Computed values

Crystal  Space group  Case  Theory  Remark  Result  expt.
Sr$_2$IrO$_4$  P4/mmm, #123  -2% biaxial strain in the (100) plane  r2SCAN  -  lattice constant c 3.323 angstrom; volumetric mass density 6.420 g/cm^3; mean distance to the closest neighbouring atom 2.120 angstrom; shortest Ir–X distance (X in the first shell) 1.911 angstrom; longest Ir–X distance (X = first-shell neighbor) 1.911 angstrom; out-of-plane strain normal to (100) 0.753 %  -
KSmO2  R-3m  +1.5% uniaxial strain along [11-20]  PBEsol  -  lattice constant c 18.35 angstrom; volumetric mass density 5.509 g/cm^3; mean distance to the closest neighbouring atom 2.448 angstrom; shortest K–X distance (X in the first shell) 2.787 angstrom; longest K–X distance (X = first-shell neighbor) 2.810 angstrom; mean strain normal to the load axis -0.378 %  unstrained KSmO2 (α-NaFeO2 type, R-3m): a = 3.55, c = 18.55 Å (X-ray powder diffraction), density 5.45 g/cm³ (X-ray density)
ordered Si$_{0.5}$Ge$_{0.5}$  P$\bar{4}$m2, #115  +1% biaxial strain in the (100) plane  HSE06  -  lattice constant c 11.19 angstrom; volumetric mass density 3.860 g/cm^3; mean distance to the closest neighbouring atom 2.400 angstrom; shortest Ge–X distance (X in the first shell) 2.408 angstrom; longest Ge–X distance (X = first-shell neighbor) 2.454 angstrom; out-of-plane strain normal to (100) -0.403 %  -
HfWN$_2$  P$\bar{6}$, #174  -1.6% biaxial strain in the (10-10) plane  r2SCAN  -  lattice constant c 5.733 angstrom; volumetric mass density 14.37 g/cm^3; mean distance to the closest neighbouring atom 2.079 angstrom; shortest Hf–X distance (X in the first shell) 2.087 angstrom; longest Hf–X distance (X = first-shell neighbor) 2.202 angstrom; out-of-plane strain normal to (10$\bar{1}$0) 1.212 %  -
Mg$_3$SnSe$_2$Te$_2$  R3m, #160  +1.2% biaxial strain in the (11-20) plane  r2SCAN  -  lattice constant c 41.32 angstrom; volumetric mass density 4.940 g/cm^3; mean distance to the closest neighbouring atom 2.873 angstrom; shortest Te–X distance (X in the first shell) 2.918 angstrom; longest Te–X distance (X = first-shell neighbor) 3.129 angstrom; out-of-plane strain normal to (11$\bar{2}$0) -0.871 %  -
Cu2ZnGeS4 (CZGeS)  Ama2, orthorhombic  (001) in-plane biaxial strain of -2%  HSE06  doubtful: the cell may not be fully relaxed  lattice constant c 11.01 angstrom; volumetric mass density 4.312 g/cm^3; mean distance to the closest neighbouring atom 2.264 angstrom; shortest Ge–X distance (X in the first shell) 2.195 angstrom; longest Ge–X distance (X = first-shell neighbor) 2.293 angstrom; out-of-plane strain normal to (001) 4.384 %  unstrained Cu2ZnGeS4 (orthorhombic wurtz-stannite, Pmn21): density 4.35 g/cm³ (calculated from X-ray cell)
BaTi$_2$TlO$_6$  Cm, #8  -  r2SCAN  doubtful  lattice constant c 6.433 angstrom; average of the 6 shortest interatomic distances from the Tl site 2.665 angstrom  -
Y$_4$PdAu$_2$Zn  R$\bar{3}$m, #166  -2% uniaxial strain along [11-20]  r2SCAN  -  lattice constant c 24.80 angstrom; volumetric mass density 8.534 g/cm^3; mean distance to the closest neighbouring atom 3.019 angstrom; shortest Pd–X distance (X in the first shell) 3.028 angstrom; longest Pd–X distance (X = first-shell neighbor) 3.099 angstrom; mean strain normal to the load axis 0.717 %  -
NiPbF$_6$  R$\bar{3}$, #148  -  r2SCAN  doubtful  lattice constant c 14.23 angstrom  a = 5.21, c = 14 Å (LiSbF6 type, 298 K)
AlB5N6  P3m1  -2.4% biaxial strain in the (10-10) plane  r2SCAN  -  lattice constant c 12.83 angstrom; volumetric mass density 3.587 g/cm^3; mean distance to the closest neighbouring atom 1.545 angstrom; shortest N–X distance (X in the first shell) 1.498 angstrom; longest N–X distance (X = first-shell neighbor) 1.624 angstrom; out-of-plane strain normal to (10$\bar{1}$0) 0.757 %  -
RuCo$_2$NiAl$_4$  P4/mmm, #123  -2.4% biaxial strain in the (100) plane  PBEsol  -  lattice constant c 2.838 angstrom; volumetric mass density 6.871 g/cm^3; mean distance to the closest neighbouring atom 2.468 angstrom; shortest Al–X distance (X in the first shell) 2.462 angstrom; longest Al–X distance (X = first-shell neighbor) 2.487 angstrom; out-of-plane strain normal to (100) 2.456 %  -
ZrVCu$_2$Ga$_4$  P4mm, #99  -3% uniaxial strain along [100]  r2SCAN  -  lattice constant c 8.501 angstrom; volumetric mass density 7.576 g/cm^3; mean distance to the closest neighbouring atom 2.577 angstrom; shortest V–X distance (X in the first shell) 2.616 angstrom; longest V–X distance (X = first-shell neighbor) 2.811 angstrom; mean strain normal to the load axis 1.051 %  -
CaLiGa$_3$  I$\bar{4}$m2, #119  -3% uniaxial strain along [100]  r2SCAN  -  lattice constant c 11.12 angstrom; volumetric mass density 4.459 g/cm^3; mean distance to the closest neighbouring atom 2.658 angstrom; shortest Ga–X distance (X in the first shell) 2.490 angstrom; longest Ga–X distance (X = first-shell neighbor) 2.594 angstrom; mean strain normal to the load axis 0.783 %  -
MoNiCuAl  P4mm, #99  -  PBEsol  doubtful  lattice constant c 6.861 angstrom  -
ordered GaAs$_{0.5}$Sb$_{0.5}$  R3m, #160  +2% biaxial strain in the (10-10) plane  PBEsol  -  lattice constant c 41.65 angstrom; volumetric mass density 5.304 g/cm^3; mean distance to the closest neighbouring atom 2.535 angstrom; shortest Ga–X distance (X in the first shell) 2.479 angstrom; longest Ga–X distance (X = first-shell neighbor) 2.692 angstrom; out-of-plane strain normal to (10$\bar{1}$0) -1.241 %  -
CsHgTlCl$_6$  P312, #149  +1% uniaxial strain along [11-20]  HSE06  -  lattice constant c 7.748 angstrom; volumetric mass density 3.878 g/cm^3; mean distance to the closest neighbouring atom 2.710 angstrom; shortest Hg–X distance (X in the first shell) 2.662 angstrom; longest Hg–X distance (X = first-shell neighbor) 2.729 angstrom; mean strain normal to the load axis -0.472 %  -